Simulation summary

A surface Hf atom (bonded to 7 O, and to F of the adsorbate; 3.7 Å below the adsorbate-free surface's top heavy atom) beside intact adsorbed ClF3 on a-HfO$_2$ (6.7 OH/nm²) (0.84 nm⁻² coverage) was studied in r2SCAN ΔSCF on r2SCAN+rVV10 geometries (remark: its lab check passed, but had no case like this; one small patch, and a learned potential made the glass; its calibration, in a metal, may not carry over; at best metastable, as a reacted form is lower; less sure for a transition metal in a compound), where its E$_B$(Hf 4f7/2) (adsorbate-free surface E$_{vac}$ = 0, calibrated to one experimental line) equals 21.10 eV.